Computed values

When SiMe3Cl adsorbed on fluorinated anatase TiO2(001), with 4.7 terminal F per nm² (associative (non-dissociative) adsorption at 0.78 nm⁻²) is calculated with RPBE-D3//r²SCAN+rVV10 (remark: not checked against measurements; the real surface's reconstruction is left out; at best metastable, as a reacted form is lower in r2SCAN+rVV10), the energy of adsorption, negative when adsorption is favorable is -0.37 eV. When N2H4 on C2H5-precovered Ru(10-15) (5.9 C2H5/nm²) (slab cell with a surface area of 1.35 nm²) is calculated with r²SCAN+rVV10//rev-vdW-DF2 (remark: the same calculation in rev-vdW-DF2 missed its lab check on clean surfaces; the layer has a lower arrangement that the search missed; the search may have missed a lower arrangement of the layer), the Ead (negative = bound) is -1.16 eV and the change in adsorption energy relative to the clean surface (positive = weaker binding) is 1.08 eV. When HF adsorbed on Si-terminated PtSi(011) (axes b < a < c) precovered with 5.7 F per nm² (1.58 nm² cell) is calculated with r²SCAN+rVV10//rev-vdW-DF2 (remark: the same calculation in rev-vdW-DF2 missed its lab check on clean surfaces; the surface itself rearranges; the layer rearranges into a lower form than its reference), the Ead (negative = bound) is -0.39 eV and the change in adsorption energy relative to the clean surface (positive = weaker binding) is -0.13 eV. When RuO4 adsorbed on hydroxylated monoclinic HfO2(001), with 7.6 bridging OH per nm² (coverage 0.95 per nm², intact) is calculated with r²SCAN+rVV10 (remark: not checked against measurements), the energy of adsorption, negative when adsorption is favorable is -0.76 eV. When Mo(PhEt)2 adsorbed on Mo(110) precovered with 9.1 CO per nm² (1.75 nm² cell, PhEt: ethylbenzene) is calculated with r²SCAN+rVV10//rev-vdW-DF2 (remark: the same calculation in rev-vdW-DF2 missed its lab check on clean surfaces; includes a transfer of charge that depends on the cell, and is probably overstated), the Ead (negative = bound) is -2.38 eV. When CO2 on the 2×1 reconstructed Ge(100) surface terminated by one H per dimer atom (associative (non-dissociative) adsorption at 0.78 nm⁻²) is calculated with HSE06-D3//r²SCAN+rVV10 (remark: not checked against measurements), the energy of adsorption, negative when adsorption is favorable is -0.20 eV. We ran r²SCAN+rVV10//rev-vdW-DF2 on MoF6 adsorbed on Si-terminated tetragonal MoSi2(112) precovered with 3.2 N(CH3)2 per nm² (1.24 nm² cell) (remark: the same calculation in rev-vdW-DF2 missed its lab check on clean surfaces) and found that its Ead (negative = bound) is -3.21 eV. When EtSH adsorbed on InP(100)-(2×2), ending in P dimers with one H each (associative (non-dissociative) adsorption at 0.72 nm⁻²) is calculated with RPBE-D3//r²SCAN+rVV10 (remark: not checked against measurements), the energy of adsorption, negative when adsorption is favorable is -0.51 eV. When N2H4/Rh(211) with 1.7 acac nm⁻² preadsorbed (1.78 nm² cell, acac: acetylacetonate) is calculated with RPBE//rev-vdW-DF2 (remark: the same calculation in rev-vdW-DF2 missed its lab check on clean surfaces), the Ead (negative = bound) is -0.78 eV. We ran rev-vdW-DF2 on AlI3 adsorption on NiAl(110) terminated by both Al and Ni, bearing 3.0 preadsorbed ethylcyclopentadienyl ligands per nm² (slab cell with a surface area of 1.64 nm²) (remark: this method missed its lab check on clean surfaces; an adsorbed state may be short-lived; it may split as it lands) and found that its Ead (negative = bound) is -1.66 eV. When tetrakis(dimethylamido)zirconium on clean Al(111) (associative (non-dissociative) adsorption at 0.91 nm⁻²) is calculated with vdW-DF2 (remark: the same calculation in r2SCAN+rVV10 missed its lab check; may include a relaxation of the slab itself), the energy of adsorption, negative when adsorption is favorable is -1.24 eV. When SiHI3 adsorbate on delta-Ni2Si(100) indexed with b < a < c, Ni termination, precovered with PF3 at 2.9 nm⁻² (slab cell with a surface area of 1.05 nm²) is calculated with rev-vdW-DF2 (remark: this method missed its lab check on clean surfaces; the layer rearranges into a higher form than its reference, and a lower one may exist; an adsorbate has partly split; an adsorbed state may be short-lived), the Ead (negative = bound) is -2.34 eV.